Calculated properties

KBaAs in F4̄3m, #216; DFT-PBEsol; formation energy per atom: -0.8 eV/atom
RbLiCuP in P2₁/m, #11; PET-OMat-S (machine-learned potential); formation energy per atom: -0.4 eV/atom
Ni₇Ag₄ in C2/m, #12; SevenNet-l3i5 (machine-learned potential); formation energy per atom: 0.2 eV/atom
Mn₂CN₂O₂ in C2/m, #12; r2SCAN+rVV10 (remark: doubtful: it includes the strain energy of another functional's geometry); formation energy per atom: -1.0 eV/atom
MgGa₂SiAs₄ in Aem2, #39; SG4; formation energy per atom: -0.2 eV/atom
Pt8Cu in I4/mmm; MACE-MPA-0 (machine-learned potential); formation energy per atom: 0.0 eV/atom
titanium monotelluride in Cmcm, #63; DFT-PBEsol; formation energy per atom: -0.7 eV/atom
MgSbSe₃ in R3̄, #148; DFT (LDA); formation energy per atom: -0.5 eV/atom